* MgSc2Hf (space group P4/mmm, no. 123): SevenNet-0 (machine-learned potential) polycrystalline shear modulus in the Voigt-Reuss-Hill approximation 10.68 GPa, polycrystalline Young's modulus (Hill) 30.22 GPa, elastic modulus C11 78.26 GPa, elastic modulus C12 48.35 GPa, elastic modulus C13 55.61 GPa, elastic modulus C33 60.24 GPa
* Co2Cu3AgAl4 (space group Amm2): EAM (force field) polycrystalline shear modulus in the Voigt-Reuss-Hill approximation 36.50 GPa, polycrystalline Young's modulus (Hill) 98.31 GPa, highest Γ-point phonon frequency of the simulation cell 298.0 cm-1, energy of mixing ΔE_mix (reference states: CoCu2Al2 and CoAg2Al2, both in space group I4/mmm) 6.585 meV per atom, Poisson's ratio (Voigt–Reuss–Hill average) 0.347, polycrystalline P-wave velocity 5.051 km s⁻¹
* Fe5Co2 (space group R-3m, no. 166): MACE-MPA-0 (machine-learned potential) polycrystalline shear modulus in the Voigt-Reuss-Hill approximation 104.5 GPa, polycrystalline Young's modulus (Hill) 269.8 GPa, elastic modulus C11 382.4 GPa, elastic modulus C12 150.7 GPa, elastic modulus C13 118.6 GPa, elastic modulus C33 391.3 GPa
* MgZrPdCu (space group F-43m): EAM (force field) polycrystalline shear modulus in the Voigt-Reuss-Hill approximation 34.85 GPa, polycrystalline Young's modulus (Hill) 94.91 GPa, elastic modulus C11 134.1 GPa, elastic modulus C12 104.6 GPa, elastic modulus C44 61.22 GPa, Poisson's ratio (Voigt–Reuss–Hill average) 0.362
* RbScPo2 (space group R-3m, no. 166): r2SCAN meta-GGA polycrystalline shear modulus in the Voigt-Reuss-Hill approximation 17.10 GPa, polycrystalline Young's modulus (Hill) 42.73 GPa, elastic modulus C11 52.81 GPa, elastic modulus C12 15.54 GPa, elastic modulus C13 17.25 GPa, elastic modulus C33 50.30 GPa
* Hf8Al3GaN4 (space group R-3m, no. 166): PET-OMat-S (machine-learned potential) polycrystalline shear modulus in the Voigt-Reuss-Hill approximation 76.52 GPa, polycrystalline Young's modulus (Hill) 195.1 GPa, elastic modulus C11 270.4 GPa, elastic modulus C12 76.22 GPa, elastic modulus C13 92.26 GPa, elastic modulus C33 239.5 GPa
* NaInP (space group P-1): SevenNet-l3i5 (machine-learned potential) polycrystalline shear modulus in the Voigt-Reuss-Hill approximation 12.66 GPa, polycrystalline Young's modulus (Hill) 32.80 GPa, Poisson's ratio (Voigt–Reuss–Hill average) 0.296, polycrystalline P-wave velocity 3.485 km s⁻¹, polycrystalline transverse sound velocity 1.877 km s⁻¹, Debye characteristic temperature from elastic data 210.6 K
* ordered Ag2Al0.5Ga0.5 (space group P321, no. 150): PET-OMat-S (machine-learned potential) polycrystalline shear modulus in the Voigt-Reuss-Hill approximation 31.04 GPa, polycrystalline Young's modulus (Hill) 83.13 GPa, highest Γ-point phonon frequency of the simulation cell 234.5 cm-1, energy of mixing ΔE_mix (reference states: Ag2Al and Ag2Ga, both in space group P-62m) 0.379 meV per atom, Poisson's ratio (Voigt–Reuss–Hill average) 0.339, polycrystalline P-wave velocity 3.861 km s⁻¹
* Ti3VMoC5 (space group Cm, no. 8): GFN1-xTB (tight binding) polycrystalline shear modulus in the Voigt-Reuss-Hill approximation 132.7 GPa, polycrystalline Young's modulus (Hill) 339.9 GPa, highest Γ-point phonon frequency of the simulation cell 609.2 cm-1, Poisson's ratio (Voigt–Reuss–Hill average) 0.280, polycrystalline P-wave velocity 8.377 km s⁻¹, polycrystalline transverse sound velocity 4.628 km s⁻¹
* Cu4Zn2SnPbS8 (space group Pm, no. 6): PET-OMAD-S (machine-learned potential) polycrystalline shear modulus in the Voigt-Reuss-Hill approximation 26.39 GPa, polycrystalline Young's modulus (Hill) 70.41 GPa, highest Γ-point phonon frequency of the simulation cell 336.0 cm-1, energy of mixing ΔE_mix (reference states: Cu2ZnSnS4 and Cu2ZnPbS4, both in space group Pmn21) 2.274 meV per atom, Poisson's ratio (Voigt–Reuss–Hill average) 0.334, polycrystalline P-wave velocity 4.565 km s⁻¹
* CsC2N5 (space group C2/c): DFT (PBEsol) polycrystalline shear modulus in the Voigt-Reuss-Hill approximation 5.71 GPa, polycrystalline Young's modulus (Hill) 14.80 GPa, Poisson's ratio (Voigt–Reuss–Hill average) 0.295, polycrystalline P-wave velocity 2.683 km s⁻¹, polycrystalline transverse sound velocity 1.448 km s⁻¹
* ordered Ta0.75Nb0.25W (space group I4mm, no. 107): PET-OMat-S (machine-learned potential) polycrystalline shear modulus in the Voigt-Reuss-Hill approximation 73.61 GPa, polycrystalline Young's modulus (Hill) 199.5 GPa, highest Γ-point phonon frequency of the simulation cell 217.7 cm-1, energy of mixing ΔE_mix (reference states: NbW and TaW, both in space group P4/nmm) 0.370 meV per atom, Poisson's ratio (Voigt–Reuss–Hill average) 0.355, polycrystalline P-wave velocity 4.442 km s⁻¹
* InGaB2As4 (space group P1): DFT (PBEsol) (remark: doubtful: it relaxed to a cell whose proportions differ from the given one's by over 8%) polycrystalline shear modulus in the Voigt-Reuss-Hill approximation 56.92 GPa, polycrystalline Young's modulus (Hill) 140.8 GPa, Poisson's ratio (Voigt–Reuss–Hill average) 0.237, calculated Vickers hardness (empirical relation) 8.595 GPa, polycrystalline P-wave velocity 5.425 km s⁻¹
* ordered Ta0.5Nb0.5Mo (space group Cmm2, no. 35): MACE-MPA-0 (machine-learned potential) polycrystalline shear modulus in the Voigt-Reuss-Hill approximation 80.62 GPa, polycrystalline Young's modulus (Hill) 219.2 GPa, Poisson's ratio (Voigt–Reuss–Hill average) 0.360, polycrystalline P-wave velocity 5.677 km s⁻¹, polycrystalline transverse sound velocity 2.658 km s⁻¹, Debye characteristic temperature from elastic data 346.9 K
* Bi4STe2Se3 (space group Cm, no. 8): PET-MAD-S 1.6+D3(BJ) (machine-learned potential) polycrystalline shear modulus in the Voigt-Reuss-Hill approximation 18.02 GPa, polycrystalline Young's modulus (Hill) 45.97 GPa, highest Γ-point phonon frequency of the simulation cell 226.1 cm-1, energy of mixing ΔE_mix (reference states: Bi4STe5 and Bi4SSe5, both in space group Cm) 9.574 meV per atom, Poisson's ratio (Voigt–Reuss–Hill average) 0.275
* MgCd2HgTe4 (space group I-4, no. 82): r2SCAN meta-GGA polycrystalline shear modulus in the Voigt-Reuss-Hill approximation 13.95 GPa, polycrystalline Young's modulus (Hill) 37.47 GPa, elastic modulus C11 50.93 GPa, elastic modulus C12 34.33 GPa, elastic modulus C13 34.19 GPa, elastic modulus C33 50.62 GPa